DFT results

compound & symmetry & case & method & result \\
\hline
monoclinic Cr3Se4 & - & ε_[010] = -1%, uniaxial & LDA & volume 18.0 Å³/atom \\
Pd3Cu3Sn2 & No. 166 & at p = 4 GPa & LAK & density of states within about 0.2 eV of the Fermi level 0.272 states/eV per atom \\
Ni4SiGe3 & No. 6 & ε_[010] = -2%, uniaxial & GGA-PBEsol & density of states within about 0.2 eV of the Fermi level 0.276 states/eV per atom; energy relative to the unstrained cell 1.934 meV/atom; uniaxial stress, positive in tension -2.073 GPa \\
SiGe & No. 45 & - & GGA-PBEsol & volume 19.4 Å³/atom \\
TiNbSiGe & Pmm2 & - & r²SCAN & density of states within about 0.2 eV of the Fermi level 0.486 states/eV per atom \\
TiSiC2 & No. 160 & - & GGA-PBEsol & bulk modulus 190 GPa \\
cubic BaCl2 & Fm-3m & - & LDA & calculated band gap 5.20 eV \\
Pt6HgSn & No. 166 & - & GGA-PBEsol & formation energy -0.09 eV/atom \\